Simulation summary

Compound, Symmetry, System, Functional, Remark, Ionization potential (IP) [eV]
rhombohedral Ba₂Mg(BO₃)₂(0001) surface, R3̄m, "Ba termination above BO₃, from the bulk band edges", r2SCAN, -, 3.60
rhombohedral Ba₄CaS₅(101̄7) surface, R3̄m, "a half layer of S termination above Ba, S, Ba, S and Ca, from the bulk band edges", r²SCAN+rVV10, -, 4.76
SmH3, P-3c1, "(0001) surface, ending in 3 H over H, from the bulk band edges", HSE06, 4f levels left out, 4.76
LaV3O9, P21/m, "(001) surface, ending in 2 O over VO, from the bulk band edges", HSE06, -, 8.68
orthorhombic TlMoO₂(PO₄), Fddd, "(010) facet, 2 O termination above 4 O, from the bulk band edges", r2SCAN, -, 6.88
triclinic Ag₂W₂O₇(100) surface, P1̄, "O termination above O and O, from the bulk band edges", HSE06, -, 7.35
cubic ZnIr₂S₄(100) surface, Fd3̄m, "a half layer of Zn termination above 2 S, from the bulk band edges", HSE06, -, 5.79
monoclinic Ag₃PO₄(111̄) surface, C2/c, "a half layer of Ag termination above O, from the bulk band edges", HSE06, -, 6.47